DFT results

gaseous FeF2(CO)3, name: tricarbonyldifluoroiron by ωB97X-D3(BJ) → Hirshfeld spin population on each carbonyl ligand 0.03
gaseous Mo(EtCp)(CO)2(NO)⁻, doublet, anion of: dicarbonyl(ethylcyclopentadienyl)(nitrosyl)molybdenum by ωB97X-D3(BJ) → Hirshfeld spin population on each carbonyl ligand 0.04, Hirshfeld spin population on the nitrosyl ligand 0.93
gaseous RuCl2(CO)4⁺, doublet, cation of: tetracarbonyldichlororuthenium by ωB97X-D3(BJ) → Hirshfeld spin population on each carbonyl ligand 0.00